We ran r2SCAN meta-GGA on BaCoPuS3 (barium cobalt plutonium sulfide) (#63) and found that its barium electric field gradient (V_zz) is 2.54 ×10²¹ V/m², its Ba-site field-gradient asymmetry parameter is 0.38, its Ba quadrupolar coupling magnitude is 14.5 MHz, its maximum barium nuclear quadrupole resonance (NQR) frequency is 7.40 MHz, its cobalt electric field gradient (V_zz) is -2.83 ×10²¹ V/m² and its Co-site field-gradient asymmetry parameter is 0.42. When intermetallic CaRh2Ga2 (#127) is calculated with r2SCAN meta-GGA, the σ_abs/V for a small spherical nanoparticle in water at λ = 400–700 nm is 17 μm²/μm³ and the σ_abs/V for a small spherical nanoparticle in water at λ = 700–1350 nm is 5.7 μm²/μm³. When alpha-potassium yttrium tungstate is calculated with r2SCAN meta-GGA, the elastic stiffness C46 is -16.4 GPa. When TaCrAlC (tantalum chromium aluminum carbide) (#186) is calculated with r2SCAN meta-GGA, the enthalpy of formation is -0.31 eV per atom. When IrOF2 (Pca21) is calculated with r2SCAN+rVV10, the shortest Ir–F bond length is 1.87 Å and the shortest Ir–O bond length is 1.94 Å. We ran r2SCAN+U on Ca5Cu2Ir2O12 (P1) and found that its magnetization M is 0.00 Bohr magnetons per atom. We ran r2SCAN+rVV10 on Ca6AsP2I3 (#12) and found that its K/μ is 1.53, its longitudinal sound velocity v_L is 4.44 km/s, its shear wave velocity is 2.62 km/s, its mean sound velocity v_m is 2.91 km/s, its characteristic Debye temperature Θ is 280 K and its minimum lattice thermal conductivity is 0.56 W m⁻¹ K⁻¹. We ran r2SCAN+U on Cs2AlPu3O12 (cesium aluminum plutonium oxide) (#12) and found that its cesium electric field gradient (V_zz) is 1.20 ×10²¹ V/m², its Cs-site field-gradient asymmetry parameter is 0.26, its Cs quadrupolar coupling magnitude is 0.099 MHz, its maximum cesium nuclear quadrupole resonance (NQR) frequency is 0.021 MHz, its aluminum electric field gradient (V_zz) is -1.42 ×10²¹ V/m² and its Al-site field-gradient asymmetry parameter is 0.01. We ran r2SCAN+rVV10 on C6H12N2O5 (#15) and found that its average electron effective mass is 3.30 m₀. We ran r2SCAN meta-GGA on intermetallic Mg9InAl2 (#123) and found that its width of the energy range where the principal components of Re ε differ in sign is 0.00 eV and its average interband contribution to Im(ε) in the 800–2500 nm range is 50. When Sr8IrIn2 (C2/m) is calculated with r2SCAN meta-GGA, the modulus of rigidity (G) is 11.6 GPa, the modulus of elasticity in tension is 29.5 GPa, the Poisson ratio (ν) is 0.28, the crystal density is 4.46 g/cm³, the incompressibility K is 21.7 GPa and the elastic anisotropy index Aᵁ is 0.67. We ran r2SCAN meta-GGA on intermetallic YMgAu4 (#12) and found that its elastic stiffness C44 is 53.7 GPa, its elastic stiffness C55 is 30.0 GPa, its elastic stiffness C66 is 40.3 GPa, its elastic stiffness C15 is 10.0 GPa, its elastic stiffness C25 is -3.4 GPa and its elastic stiffness C35 is 9.2 GPa. When intermetallic AgAu4Bi (#191) is calculated with r2SCAN meta-GGA, the silver electric field gradient (V_zz) is 3.25 ×10²¹ V/m², the Ag-site field-gradient asymmetry parameter is 0.00, the bismuth electric field gradient (V_zz) is -18.2 ×10²¹ V/m², the Bi-site field-gradient asymmetry parameter is 0.00, the Bi quadrupolar coupling magnitude is 186 MHz and the maximum bismuth nuclear quadrupole resonance (NQR) frequency is 31.0 MHz. We ran r2SCAN meta-GGA on intermetallic TiNbMoZn (#99) and found that its Nb quadrupolar coupling magnitude is 34.1 MHz, its maximum niobium nuclear quadrupole resonance (NQR) frequency is 5.68 MHz, its molybdenum electric field gradient (V_zz) is 3.91 ×10²¹ V/m², its Mo-site field-gradient asymmetry parameter is 0.00, its Mo quadrupolar coupling magnitude is 2.08 MHz and its maximum molybdenum nuclear quadrupole resonance (NQR) frequency is 0.624 MHz. We ran r2SCAN meta-GGA on the 119Sn Mössbauer spectrum of Ni4SnSe8 (nickel tin selenide) (#216) and found that its Sn isomer shift relative to CaSnO3 or SnO2 is 1.92 mm/s, its electric quadrupole splitting at the tin nucleus is 0.04 mm/s, its tin electric field gradient (V_zz) is -0.49 ×10²¹ V/m² and its Sn-site field-gradient asymmetry parameter is 0.00. We ran r2SCAN+U+rVV10 on RbPbCrCl6 (rubidium lead chromium chloride) (#149) and found that its abs(m_spin) on Cr (SOC) is 2.74 Bohr magnetons. We ran r2SCAN meta-GGA on double perovskite NaGdMgWO6 and found that its tungsten electric field gradient (V_zz) is 7.72 ×10²¹ V/m² and its W-site field-gradient asymmetry parameter is 0.41. We ran r2SCAN meta-GGA on intermetallic SrMgAl (#62) and found that its σ_abs/V for a small spherical nanoparticle in water at λ = 400–700 nm is 20 μm²/μm³ and its σ_abs/V for a small spherical nanoparticle in water at λ = 700–1350 nm is 5.3 μm²/μm³. When intermetallic MnNiRhAl (#216) is calculated with r2SCAN meta-GGA, the σ_abs/V for a small spherical nanoparticle in water at λ = 400–700 nm is 18 μm²/μm³ and the σ_abs/V for a small spherical nanoparticle in water at λ = 700–1350 nm is 7.7 μm²/μm³. When intermetallic ScHf5Co6 (#71) is calculated with r2SCAN meta-GGA, the Sc 3d projected DOS at the Fermi level (states/eV per Sc atom) is 0.32, the Hf 5d projected DOS at the Fermi level (states/eV per Hf atom) is 0.40 and the Co 3d projected DOS at the Fermi level (states/eV per Co atom) is 0.14. We ran r2SCAN+U on Rb3WF7 (rubidium tungsten fluoride) (#127) and found that its E_hull is 14 meV/atom and its crystal density is 4.71 g/cm³. When In2Ga4Al (Cmmm) is calculated with r2SCAN meta-GGA, the ε″ (interband, 3 eV) is 4.9 and the ε″ (interband, 5 eV) is 0.90. We ran r2SCAN meta-GGA on Na3LiZr2O6 (sodium lithium zirconium oxide) (#12) and found that its E_hull is 5 meV/atom, its cohesive energy of the solid is 5.61 eV per atom and its crystal density is 4.12 g/cm³. When intermetallic Ba2Mg3Al (#166) is calculated with r2SCAN meta-GGA, the σ_abs/V for a small spherical nanoparticle in water at λ = 400–700 nm is 25 μm²/μm³ and the σ_abs/V for a small spherical nanoparticle in water at λ = 700–1350 nm is 5.9 μm²/μm³.